| Compound | Symmetry | System | Functional | Remark | Result |
|---|---|---|---|---|---|
| Si-I | - | oxygen interstitial complexed with a substitutional indium impurity ($\mathrm{O_{i}}$–$\mathrm{In_{Si}}$), charge 0, spin 1/2, about Cs symmetry, nucleus: Si with 4 Si at 2.35 to 2.36 Å, 5.82 Å from the atom with the most spin | r2SCAN on HSE06 geometries | the isotropic part lacks core polarization | isotropic hyperfine constant a(²⁹Si) -18.9 MHz; silicon-29 dipolar hyperfine coupling constant (A∥ − A$_{iso}$)/2 -5.04 MHz |
| initially bare amorphous InGaZnO$_{4}$ surface at an adsorbed HCl coverage of 6.0 nm⁻² | - | 1.16 nm² slab cell | r2SCAN+rVV10 | a rebuilt layer, which a real surface needn't reach; one patch of a glass that a learned potential made | vacuum-level shift ΔE$_{vac}$ from the unmodified surface, with the slab-interior potential as reference 0.30 eV |
| NiSi2 | Fm-3m | randomly placed interstitial N atoms, 2.9 per 100 lattice sites | DFT (PBEsol) | - | atomic RMSD from ideal lattice sites 0.16 Å; largest principal strain against the perfect crystal at equal volume (in any cell, uncertain by up to 2 points) 1.2 %; average number of silicon atoms coordinating an interstitial 2.1; average number of nickel atoms coordinating an interstitial 1 |
| single gas-phase pair of neutral He and Hf atoms | - | lowest-energy electronic solution found, vs. two non-interacting atoms | scalar-relativistic MP2 | not checked against measurements; lacks spin-orbit coupling, which matters here | two-body interaction energy at 1.2 Å separation 8.868 eV; two-body interaction energy at 1.3 Å separation 5.680 eV; two-body interaction energy at 1.4 Å separation 3.644 eV; two-body interaction energy at 1.5 Å separation 2.368 eV; two-body interaction energy at 1.6 Å separation 1.584 eV; two-body interaction energy at 1.8 Å separation 0.827 eV |